DD-PBE0 on HSE06 geometries gives gallium-site platinum in zinc-blende AsGa [#216] (charge +1, spin 1, about Cs symmetry, nucleus: As with 4 Ga at 2.45 to 2.46 Å, 6.18 Å from the atom with the most spin) (remark: the ground state is unsure; sensitive to the k-mesh) a quadrupole coupling eQVzz/h of ⁷⁵As of 15.9 MHz and a net spin on the atom (in its Voronoi cell) of 0.024 electrons.